Simulation summary

| compound | system | functional | remark | quadrupole coupling C_Q of ¹⁷O [MHz] | field-gradient asymmetry η |
|---|---|---|---|---|---|
| InGaZnO<sub>4</sub> with an amorphous structure | O atom (bonded to 2 In, 1 Ga and 1 Zn; 3.52 Å from the defect) at an O vacancy (charge +2; the missing O was bonded to 2 In and 1 Zn; nearest metals Zn at 2.0 Å, In at 2.1 Å, In at 2.3 Å, Zn at 2.7 Å and Zn at 3.1 Å) | DFT-r2SCAN | such values missed their lab check; a learned potential made the glass | -2.77 | 0.26 |